Relaxed structures from a DFT study of interstitial O near the interface of Al2O3 on Al0.25Ga0.75N(0001)

They can include metastable forms and reference structures, such as a clean host or a free molecule. Learned potentials proposed many of the starting structures, and made any amorphous part.

A periodic cell (Al71Ga56H4N75O80, net moment 2 μB), relaxed in r2SCAN:
286
Lattice="11.4785 0 0 -0.4415 11.47 0 -0.3357 -0.4538 23.5157" pbc="T T T"
N 3.497 0.889 0.017
N 0.796 10.087 0.047
N 2.535 3.994 0.118
N 10.939 4.781 0.092
N 7.839 5.486 0.075
N 0.363 1.675 0.193
N 8.723 2.389 0.176
N 4.703 6.285 0.199
N 6.92 8.577 0.187
N 3.947 9.328 0.23
N 6.535 0.143 0.331
N 1.731 7.076 0.264
N 10.034 7.839 0.318
N 9.108 10.917 0.335
N 5.608 3.158 0.461
Ga 2.183 2.172 0.733
Ga 10.489 2.996 0.75
Ga 2.556 10.61 0.744
Al 5.155 1.356 0.812
Ga 7.441 3.738 0.773
Ga 4.268 4.517 0.823
Ga 1.204 5.252 0.789
Ga 9.578 6.001 0.802
Ga 6.537 6.757 0.788
Al 3.479 7.582 0.832
Ga 0.349 8.35 0.839
Ga 10.955 11.33 0.802
Al 8.282 0.706 0.9
Ga 8.665 9.084 0.901
Al 5.663 9.812 0.859
N 5.165 1.365 2.724
N 2.155 2.166 2.703
N 10.518 2.964 2.702
N 7.413 3.725 2.741
N 1.236 5.3 2.743
N 6.52 6.791 2.74
N 3.396 7.558 2.721
N 5.658 9.883 2.745
N 2.548 10.665 2.711
N 10.948 11.368 2.745
N 8.237 0.677 2.773
N 4.307 4.493 2.762
N 9.612 6.01 2.757
N 0.392 8.303 2.78
N 8.723 9.085 2.816
Ga 5.638 3.186 3.343
Ga 3.864 9.362 3.349
Al 6.509 0.162 3.368
Al 3.427 0.92 3.36
Ga 0.365 1.692 3.359
Ga 8.75 2.46 3.38
Ga 2.531 3.972 3.36
Ga 10.948 4.744 3.381
Ga 7.839 5.514 3.382
Ga 4.75 6.296 3.371
Al 1.68 7.042 3.368
Ga 10.071 7.803 3.381
Ga 6.951 8.575 3.41
Ga 0.806 10.109 3.393
Ga 9.167 10.883 3.397
N 6.525 0.173 5.255
N 3.401 0.896 5.265
N 0.316 1.723 5.312
N 8.791 2.473 5.325
N 5.645 3.213 5.29
N 2.543 3.978 5.301
N 10.931 4.706 5.335
N 7.815 5.548 5.323
N 4.797 6.318 5.317
N 1.667 7.035 5.263
N 10.038 7.837 5.328
N 3.839 9.388 5.296
N 0.829 10.126 5.336
N 9.176 10.837 5.345
N 6.991 8.561 5.356
Ga 8.29 0.676 5.938
Ga 5.176 1.425 5.913
Ga 7.42 3.733 5.926
Ga 4.319 4.509 5.902
Ga 9.614 6.026 5.929
Al 6.533 6.809 5.92
Ga 3.427 7.584 5.922
Ga 0.35 8.326 5.936
Al 8.739 9.084 5.932
Ga 5.633 9.863 5.925
Al 2.551 10.63 5.933
Ga -0.085 -0.082 5.963
Ga 2.098 2.195 5.959
Al 10.512 2.96 5.956
Ga 1.224 5.26 5.957
N 4.274 4.502 7.837
N 6.541 6.812 7.799
N 8.76 9.101 7.821
N 2.573 10.612 7.827
N -0.05 -0.043 7.915
N 8.291 0.71 7.887
N 5.165 1.448 7.856
N 2.064 2.242 7.928
N 10.508 2.912 7.858
N 7.447 3.703 7.87
N 1.259 5.236 7.92
N 9.628 6.014 7.863
N 3.438 7.63 7.865
N 0.355 8.321 7.877
N 5.59 9.877 7.865
Ga 5.636 3.24 8.441
Ga 4.765 6.309 8.421
Ga 6.971 8.622 8.446
Ga 6.508 0.195 8.508
Ga 3.398 0.931 8.516
Al 0.338 1.698 8.546
Al 8.76 2.454 8.466
Al 2.574 3.987 8.497
Ga 10.923 4.727 8.518
Ga 7.849 5.528 8.471
Ga 1.685 7.061 8.515
Ga 10.067 7.797 8.508
Al 3.861 9.382 8.479
Ga 0.812 10.098 8.538
Ga 9.202 10.887 8.498
N 8.791 2.473 10.345
N 4.779 6.293 10.334
N 5.617 3.276 10.37
N 2.657 4.011 10.405
N 7.824 5.541 10.411
N 10.071 7.765 10.444
N 6.948 8.705 10.372
N 3.862 9.423 10.371
N 9.222 10.893 10.436
N 6.467 0.209 10.465
N 3.368 0.909 10.479
N 0.313 1.699 10.485
N 10.897 4.706 10.478
N 1.706 7.053 10.471
N 0.854 10.057 10.492
Ga 7.42 3.722 10.914
Ga 5.129 1.52 11.024
Al 10.472 2.945 11.049
Al 4.401 4.573 10.98
Ga 1.245 5.244 10.953
Ga 6.519 6.869 10.963
Ga 3.501 7.605 10.992
Ga 8.76 9.114 10.994
Al 5.604 9.909 10.992
Ga 8.29 0.691 11.06
Ga 2.086 2.259 11.073
Al 2.555 10.613 11.103
Ga -0.052 -0.161 11.165
Ga 9.56 6.012 11.168
Ga 0.348 8.265 11.154
H 8.326 0.691 12.593
O 7.366 3.36 12.744
O 4.81 4.767 12.723
O 6.629 7.351 12.723
O 5.346 9.893 12.73
O 4.747 2.029 12.837
O 1.126 5.133 12.766
O 3.892 7.461 12.789
O 9.089 8.982 12.809
O 10.416 3 12.866
O 2.602 10.804 12.891
O 1.871 2.507 12.983
O 9.013 6.093 12.98
O 0.234 7.937 13.031
O -0.237 10.796 12.965
Al 5.72 3.384 13.606
Al 8.191 7.659 13.552
Al 8.788 2.836 13.738
Al 0.497 3.686 13.689
Al 5.338 8.279 13.703
Al 4.039 5.998 13.804
Al 4.168 10.716 13.815
Al 10.628 9.252 13.901
Al 3.322 2.212 13.96
Al 0.831 6.508 13.999
Al 1.596 -0.242 14.171
O 8.699 1.266 14.613
O -0.375 5.258 14.6
O 2.508 5.999 14.666
O 5.556 0.378 14.799
O 4.179 3.564 14.802
Al 9.33 5.684 14.757
O 6.967 8.577 14.752
O 5.149 6.775 14.909
O 4.224 9.296 14.865
O 3.096 0.733 14.963
O 0.407 0.822 15.048
O 9.518 7.562 14.95
O 6.704 2.892 15.067
O 9.045 3.923 15.068
O 0.77 9.765 15.098
O 9.488 10.172 15.101
Al 10.157 0.423 15.26
Al 7.053 1.077 15.417
O 0.844 3.317 15.418
O 7.55 5.833 15.515
O 0.65 7.346 15.646
Al 8.015 9.534 15.838
Al 6.541 7.232 15.999
Al 7.513 4.126 16.151
Al 4.52 0.751 16.309
Al -0.184 4.629 16.313
Al 2.303 6.372 16.378
O 7.287 11.01 16.41
Al 0.514 1.893 16.532
Al 4.332 3.897 16.536
Al 0.951 8.896 16.619
Al 4.054 9.031 16.563
O 10.279 1.223 16.812
O 9.793 5.695 16.826
Al 9.665 7.48 16.837
O 2.632 8.05 16.896
O 6.149 1.339 17.02
O 3.799 2.277 17.035
O 8.002 8.159 16.979
O 5.932 4.465 17.129
O 0.84 5.792 17.131
O 5.365 7.98 17.225
O 3.286 5.132 17.293
O 10.755 8.805 17.315
O 3.962 10.678 17.294
O -0.26 3.343 17.568
O 8.479 3.713 17.67
Al 7.155 0.286 17.918
O 1.514 1.293 17.968
Al 9.585 2.368 17.965
O 1.545 9.77 18.328
Al 3.09 2.168 18.62
Al 9.086 5.27 18.555
O 8.443 1.124 18.691
Al 5.896 4.628 18.901
O 9.722 7.081 18.895
Al 5.068 7.609 18.928
Al 10.263 9.209 18.972
Al 1.504 -0.147 19.076
O 5.895 10.726 19.097
O 2.085 3.567 19.184
Al 2.917 5.222 19.18
O 8.663 10.031 19.226
Al 4.078 10.59 19.198
O -0.65 10.923 19.226
O 4.812 3.239 19.334
Al 0.252 3.344 19.345
O 4.66 5.94 19.293
O 3.766 8.758 19.316
O 1.684 6.563 19.397
O 3.398 0.568 19.465
O 10.537 2.042 19.51
O 10.626 4.81 19.543
Al 1.946 8.375 19.479
Al 9.815 0.383 19.581
O 7.495 5.124 19.565
Al -0.181 6.57 19.714
Al 7.089 9.612 19.732
O 6.493 8.012 19.814
O 0.102 8.43 19.964
O 1.604 -0.334 21.015
Al 5.189 2.883 21.018
O 3.049 5.016 21.135
O 0.558 3.499 21.227
O 3.996 10.555 21.193
O 9.227 0.524 21.307
O 2.045 8.596 21.326
O 6.596 1.977 21.38
Al 3.209 0.391 21.539
O 3.526 2.247 21.478
O 8.885 3.735 21.468
O 5.751 4.601 21.463
Al 7.554 5.023 21.506
O 10.81 6.274 21.474
O 7.206 9.67 21.509
O 7.997 6.813 21.61
O 4.819 7.535 21.608
O 9.995 9.19 21.627
Al 0.471 9.514 21.601
Al 2.256 3.554 21.749
Al 10.572 4.442 21.674
Al 6.613 7.978 21.75
Al 8.278 2.023 21.802
Al 4.453 5.793 21.84
Al 3.67 8.923 21.862
Al 9.613 7.448 22.002
Al 8.722 10.383 22.032
H 0.028 1.203 22.687
H 6.206 -0.312 22.82
H 1.356 6.65 22.759

A periodic cell (Al71Ga56H4N75O80, charge -2), relaxed in r2SCAN:
286
Lattice="11.4785 0 0 -0.4415 11.47 0 -0.3357 -0.4538 23.5157" pbc="T T T"
N 3.491 0.884 0.02
N 5.577 3.173 0.055
N 2.529 3.991 0.113
N 10.949 4.792 0.074
N 7.843 5.49 0.069
N 0.8 10.094 0.054
N 0.355 1.68 0.19
N 8.723 2.394 0.156
N 4.712 6.286 0.177
N 6.925 8.586 0.182
N 3.95 9.329 0.232
N 6.536 0.162 0.313
N 1.737 7.081 0.257
N 10.048 7.835 0.301
N 9.109 10.913 0.329
Al 5.171 1.456 0.721
Ga 2.182 2.177 0.71
Ga 10.478 3.013 0.725
Ga 7.347 3.716 0.678
Ga 4.319 4.467 0.745
Ga 2.566 10.618 0.738
Ga 1.216 5.251 0.769
Ga 9.578 5.994 0.779
Ga 6.532 6.755 0.761
Al 3.491 7.572 0.813
Ga 0.356 8.353 0.826
Al 5.664 9.831 0.84
Ga 10.955 11.336 0.79
Al 8.283 0.715 0.873
Ga 8.673 9.077 0.881
N 5.169 1.393 2.673
N 2.151 2.17 2.695
N 10.515 2.973 2.691
N 7.396 3.727 2.687
N 4.313 4.494 2.718
N 1.237 5.307 2.736
N 9.612 6.014 2.747
N 6.519 6.798 2.727
N 3.398 7.561 2.712
N 5.659 9.894 2.735
N 2.551 10.669 2.712
N 10.947 11.374 2.741
N 8.238 0.683 2.755
N 0.394 8.309 2.777
N 8.726 9.088 2.805
Al 6.5 0.184 3.332
Al 3.44 0.933 3.327
Ga 0.364 1.702 3.341
Ga 8.736 2.478 3.341
Ga 5.634 3.197 3.31
Ga 2.545 3.981 3.326
Ga 7.833 5.505 3.342
Ga 4.749 6.285 3.339
Ga 3.867 9.365 3.331
Ga 10.951 4.75 3.362
Al 1.683 7.047 3.353
Ga 10.071 7.805 3.365
Ga 6.95 8.579 3.389
Ga 0.808 10.117 3.381
Ga 9.163 10.891 3.378
N 6.52 0.183 5.234
N 3.404 0.904 5.248
N 0.314 1.73 5.304
N 8.786 2.482 5.304
N 5.643 3.221 5.274
N 2.544 3.985 5.284
N 10.931 4.712 5.326
N 7.813 5.55 5.301
N 4.796 6.321 5.301
N 1.668 7.042 5.256
N 10.037 7.842 5.319
N 6.989 8.567 5.345
N 3.84 9.393 5.288
N 0.828 10.133 5.332
N 9.173 10.844 5.335
Ga 8.285 0.687 5.919
Ga 5.176 1.436 5.898
Ga 2.1 2.204 5.941
Al 10.506 2.967 5.94
Ga 7.417 3.74 5.91
Ga 4.318 4.514 5.888
Ga 1.225 5.263 5.942
Ga 9.61 6.029 5.912
Al 6.532 6.811 5.901
Ga 3.43 7.587 5.909
Ga 0.35 8.331 5.926
Al 8.737 9.089 5.918
Ga 5.633 9.872 5.91
Al 2.554 10.639 5.919
Ga -0.087 -0.074 5.951
N 5.162 1.456 7.848
N 10.502 2.919 7.848
N 4.27 4.509 7.831
N 6.54 6.815 7.789
N 8.758 9.104 7.811
N 2.575 10.62 7.819
N -0.052 -0.035 7.908
N 8.286 0.717 7.878
N 2.063 2.251 7.919
N 7.443 3.708 7.863
N 1.257 5.242 7.912
N 9.625 6.017 7.852
N 3.438 7.636 7.86
N 0.353 8.325 7.871
N 5.587 9.884 7.858
Ga 5.631 3.248 8.441
Ga 4.764 6.314 8.42
Ga 6.969 8.626 8.439
Ga 6.501 0.202 8.507
Ga 3.394 0.94 8.515
Al 0.335 1.709 8.539
Al 8.757 2.46 8.463
Al 2.571 3.996 8.498
Ga 10.921 4.733 8.516
Ga 7.849 5.532 8.469
Ga 1.685 7.065 8.513
Ga 10.064 7.799 8.503
Al 3.859 9.387 8.479
Ga 0.814 10.104 8.531
Ga 9.198 10.891 8.489
N 8.788 2.478 10.345
N 4.78 6.299 10.335
N 5.608 3.284 10.371
N 2.651 4.024 10.409
N 7.826 5.542 10.412
N 10.068 7.763 10.439
N 6.947 8.709 10.368
N 3.858 9.427 10.376
N 9.218 10.893 10.426
N 6.457 0.216 10.469
N 3.36 0.92 10.48
N 0.309 1.712 10.479
N 10.895 4.71 10.475
N 1.705 7.059 10.468
N 0.857 10.065 10.484
Ga 7.413 3.725 10.924
Ga 5.117 1.533 11.046
Al 4.394 4.583 11
Ga 1.237 5.255 10.977
Ga 6.522 6.871 10.968
Ga 3.498 7.604 11.011
Ga 8.761 9.113 11.004
Al 5.603 9.909 10.999
Ga -0.053 -0.148 11.15
Ga 8.288 0.693 11.057
Ga 2.079 2.275 11.089
Al 10.47 2.955 11.067
Al 2.554 10.624 11.116
Ga 9.562 6.01 11.193
Ga 0.344 8.271 11.155
H 8.325 0.671 12.588
O 7.342 3.349 12.748
O 4.784 4.774 12.742
O 6.657 7.345 12.723
O 5.353 9.869 12.736
O 4.718 2.056 12.849
O 1.089 5.165 12.784
O 3.886 7.442 12.806
O 9.107 8.97 12.812
O 10.403 3.014 12.879
O -0.227 10.832 12.94
O 2.619 10.831 12.904
O 1.862 2.536 12.988
O 9.035 6.065 13.007
O 0.233 7.963 13.019
Al 5.701 3.395 13.634
Al 8.223 7.639 13.575
Al 8.769 2.837 13.748
Al 5.353 8.244 13.72
Al 0.485 3.723 13.753
Al 4.177 10.679 13.828
Al 3.998 5.986 13.864
Al 10.671 9.294 13.896
Al 3.297 2.254 13.998
Al 0.813 6.546 14.055
Al 1.582 -0.171 14.181
O 8.669 1.256 14.604
O -0.36 5.226 14.664
O 2.477 5.972 14.725
O 5.512 0.377 14.806
O 4.176 3.587 14.838
Al 9.337 5.651 14.841
O 6.975 8.557 14.76
O 5.168 6.761 14.902
O 4.226 9.265 14.876
O 3.046 0.795 15.006
O 0.361 0.889 15.002
O 9.488 7.528 14.981
O 6.672 2.878 15.084
O 8.993 3.905 15.077
O 0.752 9.837 15.076
O 9.488 10.174 15.075
Al 10.136 0.429 15.259
Al 7.025 1.059 15.422
O 0.923 3.334 15.464
O 7.52 5.8 15.592
O 0.657 7.344 15.637
Al 8.035 9.513 15.84
Al 6.538 7.223 16.03
Al 7.473 4.093 16.209
Al 4.487 0.767 16.349
Al -0.103 4.664 16.427
O 7.282 10.988 16.393
Al 0.526 1.892 16.549
Al 2.11 6.365 16.454
Al 0.929 8.868 16.539
Al 4.317 3.922 16.586
Al 4.027 9 16.581
O 10.277 1.169 16.823
O 9.799 5.662 16.812
Al 9.672 7.454 16.883
O 2.596 8.045 16.924
O 6.148 1.311 17.026
O 8 8.158 16.998
O 3.828 2.297 17.127
O 5.922 4.387 17.247
O 5.348 7.952 17.238
O 3.314 5.19 17.291
O 10.745 8.823 17.286
O 3.965 10.663 17.288
O 0.869 5.633 17.477
O -0.305 3.286 17.558
O 8.479 3.676 17.684
Al 7.159 0.258 17.916
O 1.507 1.317 17.979
Al 9.587 2.334 17.964
O 1.552 9.791 18.336
Al 9.089 5.227 18.562
O 8.452 1.081 18.683
Al 3.285 2.236 18.804
O 9.742 7.034 18.843
Al 5.057 7.564 18.943
Al 10.315 9.249 18.943
Al 1.529 -0.113 19.05
Al 5.876 4.533 19.055
Al 2.859 5.248 19.13
O 5.911 10.679 19.082
O 2.111 3.566 19.215
O 8.694 10.003 19.231
Al 4.091 10.574 19.199
O -0.631 10.942 19.213
Al 0.277 3.306 19.316
O 3.781 8.754 19.327
O 4.643 5.904 19.352
O 3.409 0.528 19.458
O 10.521 2.034 19.52
O 4.817 3.149 19.541
O 1.755 6.624 19.51
Al 1.95 8.412 19.479
Al 9.83 0.373 19.582
O 10.622 4.764 19.557
O 7.521 5.106 19.578
Al -0.122 6.527 19.61
Al 7.114 9.569 19.706
O 6.5 7.977 19.808
O 0.097 8.425 19.936
O 1.58 -0.325 21.018
O 0.546 3.461 21.22
O 3.033 5.005 21.179
O 4.005 10.56 21.207
O 9.275 0.507 21.312
O 6.697 1.949 21.253
O 2.04 8.642 21.335
O 3.413 2.187 21.442
Al 5.219 2.834 21.398
O 5.795 4.653 21.432
O 10.844 6.276 21.426
Al 3.18 0.373 21.534
O 8.91 3.744 21.48
Al 7.585 5.032 21.496
O 7.225 9.654 21.488
Al 10.59 4.449 21.622
O 8.027 6.825 21.605
O 4.825 7.552 21.608
O 10.021 9.192 21.637
Al 0.467 9.526 21.592
Al 2.237 3.537 21.729
Al 6.624 7.97 21.741
Al 8.323 2.02 21.768
Al 4.454 5.798 21.793
Al 3.673 8.93 21.859
Al 9.654 7.439 21.973
Al 8.734 10.371 22.022
H 0.022 1.207 22.683
H 6.22 -0.3 22.802
H 1.362 6.647 22.75

A periodic cell (Al71Ga56H4N75O80, charge -2), relaxed in r2SCAN:
286
Lattice="11.4785 0 0 -0.4415 11.47 0 -0.3357 -0.4538 23.5157" pbc="T T T"
N 3.485 0.871 0.024
N 5.57 3.165 0.056
N 2.523 3.983 0.128
N 10.944 4.784 0.093
N 7.838 5.482 0.076
N 0.794 10.082 0.06
N 0.349 1.672 0.194
N 8.716 2.388 0.16
N 4.707 6.278 0.191
N 6.917 8.581 0.189
N 3.943 9.321 0.242
N 6.529 0.156 0.316
N 1.732 7.072 0.268
N 10.038 7.83 0.315
N 9.101 10.909 0.326
Al 5.164 1.447 0.728
Ga 2.177 2.164 0.72
Ga 10.471 3.002 0.736
Ga 7.341 3.708 0.687
Ga 2.559 10.61 0.749
Ga 4.314 4.458 0.759
Ga 1.211 5.244 0.786
Ga 9.572 5.988 0.794
Ga 6.53 6.752 0.772
Al 3.486 7.565 0.826
Ga 0.35 8.344 0.837
Al 5.658 9.827 0.848
Ga 10.947 11.328 0.792
Al 8.277 0.709 0.877
Ga 8.665 9.076 0.889
N 5.166 1.389 2.677
N 2.147 2.165 2.7
N 10.511 2.967 2.697
N 7.392 3.722 2.691
N 4.31 4.488 2.724
N 1.234 5.302 2.747
N 6.517 6.795 2.733
N 3.394 7.557 2.72
N 5.656 9.892 2.74
N 2.547 10.666 2.719
N 10.942 11.37 2.742
N 8.233 0.68 2.758
N 9.608 6.01 2.755
N 0.39 8.305 2.784
N 8.721 9.087 2.81
Al 6.497 0.181 3.34
Al 3.437 0.93 3.335
Ga 0.36 1.697 3.349
Ga 5.632 3.192 3.319
Ga 2.542 3.975 3.335
Ga 4.747 6.281 3.346
Ga 3.864 9.363 3.339
Ga 8.732 2.473 3.351
Ga 10.946 4.744 3.37
Ga 7.828 5.5 3.351
Al 1.679 7.043 3.362
Ga 10.066 7.803 3.373
Ga 6.946 8.578 3.397
Ga 0.803 10.115 3.388
Ga 9.159 10.889 3.385
N 6.521 0.184 5.242
N 3.404 0.905 5.253
N 0.313 1.73 5.309
N 8.785 2.48 5.312
N 5.643 3.22 5.279
N 2.544 3.982 5.288
N 10.928 4.709 5.329
N 7.811 5.549 5.305
N 4.796 6.319 5.304
N 1.666 7.042 5.26
N 10.034 7.843 5.323
N 6.987 8.568 5.349
N 3.84 9.395 5.291
N 0.826 10.136 5.335
N 9.171 10.846 5.338
Ga 8.285 0.686 5.933
Ga 5.176 1.437 5.908
Ga 7.416 3.738 5.918
Ga 4.317 4.513 5.895
Ga 1.223 5.261 5.943
Ga 9.608 6.028 5.915
Al 6.532 6.812 5.906
Ga 3.431 7.589 5.91
Ga 0.348 8.334 5.929
Al 8.734 9.093 5.923
Ga 5.632 9.874 5.919
Al 2.554 10.641 5.923
Ga 11.388 -0.072 5.959
Ga 2.098 2.203 5.951
Al 10.506 2.966 5.95
N 4.271 4.511 7.835
N 9.626 6.017 7.85
N 6.542 6.819 7.789
N 8.757 9.115 7.812
N 2.579 10.629 7.82
N -0.055 -0.029 7.911
N 8.289 0.718 7.892
N 5.166 1.462 7.856
N 2.062 2.252 7.927
N 10.504 2.92 7.858
N 7.445 3.709 7.867
N 1.256 5.24 7.905
N 3.443 7.642 7.853
N 0.354 8.333 7.87
N 5.589 9.889 7.866
Ga 4.765 6.32 8.421
Ga 6.974 8.63 8.448
Ga 6.503 0.207 8.519
Ga 3.399 0.947 8.523
Al 8.758 2.464 8.473
Ga 5.634 3.253 8.451
Al 2.569 4 8.502
Ga 10.924 4.738 8.522
Ga 7.85 5.535 8.471
Ga 1.689 7.064 8.495
Ga 10.058 7.804 8.495
Al 3.859 9.392 8.482
Ga 0.816 10.118 8.528
Ga 9.204 10.893 8.513
Al 0.335 1.707 8.556
N 4.78 6.307 10.332
N 8.79 2.487 10.354
N 5.614 3.296 10.381
N 2.648 4.035 10.41
N 7.827 5.549 10.408
N 1.712 7.059 10.433
N 10.062 7.769 10.417
N 6.953 8.711 10.371
N 3.858 9.435 10.377
N 6.459 0.222 10.483
N 3.37 0.939 10.486
N 0.31 1.709 10.498
N 10.9 4.718 10.481
N 0.868 10.088 10.473
N 9.23 10.898 10.452
Ga 7.42 3.738 10.935
Al 4.391 4.595 10.998
Ga 1.239 5.271 10.983
Ga 6.521 6.876 10.966
Ga 3.49 7.609 11.005
Ga 8.77 9.115 11.041
Al 5.608 9.906 10.994
Ga 8.295 0.698 11.065
Ga 5.122 1.549 11.064
Ga 2.079 2.286 11.09
Al 10.475 2.962 11.07
Ga 0.349 8.29 11.079
Al 2.562 10.642 11.121
Ga -0.04 -0.165 11.211
Ga 9.562 6.025 11.189
H 8.322 0.709 12.596
O 4.756 4.792 12.742
O 6.625 7.312 12.731
O 5.364 9.84 12.727
O 7.356 3.379 12.768
O 1.112 5.188 12.799
O 3.85 7.432 12.803
O 9.096 8.962 12.83
O 4.736 2.108 12.868
O 10.408 3.034 12.882
O 0.301 7.979 12.89
O 2.66 10.891 12.902
O 1.869 2.57 12.988
O 9.016 6.06 12.993
O -0.139 10.803 12.994
Al 5.721 3.444 13.642
Al 8.199 7.648 13.554
Al 0.477 3.752 13.748
Al 5.33 8.219 13.718
Al 8.785 2.826 13.752
Al 4.199 10.655 13.804
Al 3.934 5.982 13.87
Al 3.314 2.336 13.992
Al 0.749 6.604 14.026
Al -0.533 9.185 14.092
Al 1.623 -0.047 14.19
O 8.682 1.241 14.607
O -0.409 5.283 14.651
O 5.509 0.352 14.791
Al 9.256 5.643 14.837
O 2.393 6.094 14.764
O 6.919 8.552 14.767
O 4.159 3.689 14.857
O 5.108 6.744 14.915
O 4.203 9.251 14.855
O 3.051 0.916 15.016
O 0.341 0.991 14.952
O 9.274 7.467 15.029
O 6.642 2.86 15.102
O 8.984 3.886 15.096
O 9.588 10.121 15.125
O 0.946 10.072 15.238
Al 10.162 0.402 15.255
O 0.258 7.785 15.277
Al 7.029 1.027 15.403
O 0.925 3.405 15.463
O 7.433 5.738 15.616
Al 8.067 9.466 15.803
Al 6.508 7.212 16.026
Al 7.458 4.056 16.24
Al 4.48 0.753 16.327
Al -0.139 4.705 16.39
O 7.318 10.961 16.357
Al 0.534 1.932 16.531
Al 2.287 6.284 16.515
Al 0.886 8.91 16.546
Al 3.968 8.987 16.549
Al 4.353 3.883 16.62
O 10.309 1.179 16.817
O 9.74 5.654 16.842
O 2.507 8.02 16.822
Al 9.622 7.447 16.893
O 6.151 1.263 17.011
O 7.947 8.165 17.038
O 3.845 2.277 17.142
O 0.786 5.884 17.219
O 5.277 7.918 17.227
O 5.925 4.348 17.306
O 10.72 8.795 17.336
O 3.928 10.644 17.27
O 3.315 5.116 17.373
O -0.279 3.331 17.559
O 8.476 3.651 17.709
Al 7.177 0.211 17.884
O 1.512 1.324 17.983
Al 9.595 2.322 17.953
O 1.545 9.757 18.357
Al 9.076 5.217 18.575
O 8.459 1.051 18.657
Al 3.239 2.21 18.793
O 9.709 7.03 18.891
Al 5.051 7.556 18.942
Al 1.522 -0.134 19.044
Al 10.291 9.226 18.981
Al 5.876 4.513 19.103
O 5.896 10.65 19.052
O 2.087 3.562 19.232
Al 4.069 10.549 19.173
O -0.636 10.927 19.219
Al 0.262 3.302 19.332
Al 2.906 5.204 19.26
O 3.752 8.721 19.304
O 8.685 9.999 19.266
O 4.647 5.901 19.39
O 3.394 0.508 19.461
O 10.517 2.028 19.511
O 1.718 6.563 19.465
Al 1.929 8.373 19.492
Al 9.824 0.362 19.581
O 4.768 3.158 19.569
O 10.636 4.773 19.554
O 7.52 5.089 19.604
Al -0.164 6.534 19.657
Al 7.098 9.556 19.705
O 6.486 7.965 19.814
O 0.091 8.403 19.966
O 1.575 -0.353 21.025
O 6.69 1.952 21.249
O 0.534 3.451 21.238
O 3.03 4.992 21.2
O 3.992 10.533 21.198
O 9.268 0.506 21.311
O 2.035 8.595 21.343
Al 5.203 2.818 21.418
O 5.789 4.641 21.441
Al 3.171 0.351 21.533
O 3.394 2.168 21.457
O 8.912 3.737 21.489
Al 7.583 5.024 21.514
O 10.827 6.264 21.456
O 7.204 9.652 21.49
O 8.012 6.821 21.619
O 4.816 7.544 21.62
O 10.008 9.182 21.641
Al 0.465 9.506 21.607
Al 10.585 4.439 21.656
Al 6.613 7.967 21.75
Al 8.316 2.014 21.773
Al 2.223 3.513 21.754
Al 4.46 5.792 21.818
Al 3.662 8.916 21.874
Al 9.635 7.435 21.991
Al 8.72 10.366 22.017
H 0.015 1.201 22.687
H 6.215 -0.31 22.805
H 1.355 6.641 22.762
